With scalar-relativistic r2SCAN, we obtain for a two-atom system of uncharged Be and Sr in free space (lowest electronic state found) an energy of the next electron configuration found above the lowest (0.4 Å apart) of 0.48 eV, an energy of the next electron configuration found above the lowest (0.45 Å apart) of 0.55 eV, an energy of the next electron configuration found above the lowest (0.5 Å apart) of 0.51 eV, an energy of the next electron configuration found above the lowest (0.6 Å apart) of 0.14 eV, an energy of the next electron configuration found above the lowest (0.7 Å apart) of 0.50 eV and an energy of the next electron configuration found above the lowest (0.8 Å apart) of 0.95 eV. Calculations on a two-atom system of uncharged Fe and Ni in free space (lowest electronic state found) with scalar-relativistic r2SCAN yield an energy of the next electron configuration found above the lowest (1.4 Å apart) of 0.69 eV, an energy of the next electron configuration found above the lowest (1.5 Å apart) of 0.36 eV, an energy of the next electron configuration found above the lowest (1.6 Å apart) of 0.21 eV, an energy of the next electron configuration found above the lowest (1.8 Å apart) of 0.09 eV and an energy of the next electron configuration found above the lowest (2 Å apart) of 0.02 eV. Calculations on a two-atom system of uncharged Na and Zn in free space (lowest electronic state found) with scalar-relativistic r2SCAN yield an energy of the next electron configuration found above the lowest (1.1 Å apart) of 0.37 eV, an energy of the next electron configuration found above the lowest (1.2 Å apart) of 0.28 eV, an energy of the next electron configuration found above the lowest (1.3 Å apart) of 0.20 eV, an energy of the next electron configuration found above the lowest (1.4 Å apart) of 0.13 eV, an energy of the next electron configuration found above the lowest (1.5 Å apart) of 0.06 eV and an energy of the next electron configuration found above the lowest (1.6 Å apart) of 0.02 eV. With scalar-relativistic r2SCAN, we obtain for a two-atom system of uncharged He and Ru in free space (lowest electronic state found) an energy of the next electron configuration found above the lowest (1.5 Å apart) of 0.32 eV, an energy of the next electron configuration found above the lowest (1.6 Å apart) of 0.06 eV, an energy of the next electron configuration found above the lowest (1.8 Å apart) of 0.01 eV, an energy of the next electron configuration found above the lowest (2 Å apart) of 0.07 eV, an energy of the next electron configuration found above the lowest (2.2 Å apart) of 0.12 eV and an energy of the next electron configuration found above the lowest (2.4 Å apart) of 0.08 eV. Calculations on an isolated pair of neutral Y and Pt atoms (lowest electronic state found) with scalar-relativistic r2SCAN yield an energy of the next electron configuration found above the lowest (0.35 Å apart) of 0.66 eV, an energy of the next electron configuration found above the lowest (0.4 Å apart) of 0.31 eV, an energy of the next electron configuration found above the lowest (0.45 Å apart) of 0.22 eV, an energy of the next electron configuration found above the lowest (0.5 Å apart) of 0.27 eV, an energy of the next electron configuration found above the lowest (0.6 Å apart) of 0.88 eV and an energy of the next electron configuration found above the lowest (0.7 Å apart) of 0.92 eV. Calculations on a two-atom system of uncharged Ru and Sn in free space (lowest electronic state found) with scalar-relativistic r2SCAN yield an energy of the next electron configuration found above the lowest (0.4 Å apart) of 0.56 eV, an energy of the next electron configuration found above the lowest (0.45 Å apart) of 0.18 eV, an energy of the next electron configuration found above the lowest (0.6 Å apart) of 0.07 eV, an energy of the next electron configuration found above the lowest (0.9 Å apart) of 0.33 eV, an energy of the next electron configuration found above the lowest (1 Å apart) of 0.57 eV and an energy of the next electron configuration found above the lowest (1.1 Å apart) of 0.52 eV. With scalar-relativistic r2SCAN, we obtain for an isolated pair of neutral K and Zn atoms (lowest electronic state found) an energy of the next electron configuration found above the lowest (1.5 Å apart) of 0.67 eV, an energy of the next electron configuration found above the lowest (1.6 Å apart) of 0.58 eV, an energy of the next electron configuration found above the lowest (1.8 Å apart) of 0.41 eV, an energy of the next electron configuration found above the lowest (2 Å apart) of 0.25 eV, an energy of the next electron configuration found above the lowest (2.2 Å apart) of 0.09 eV and an energy of the next electron configuration found above the lowest (2.4 Å apart) of 0.08 eV. With scalar-relativistic r2SCAN, we obtain for a two-atom system of uncharged C and Ne in free space (lowest electronic state found) an energy of the next electron configuration found above the lowest (0.6 Å apart) of 0.03 eV, an energy of the next electron configuration found above the lowest (0.7 Å apart) of 0.94 eV, an energy of the next electron configuration found above the lowest (2 Å apart) of 0.73 eV, an energy of the next electron configuration found above the lowest (2.2 Å apart) of 0.39 eV and an energy of the next electron configuration found above the lowest (2.4 Å apart) of 0.21 eV.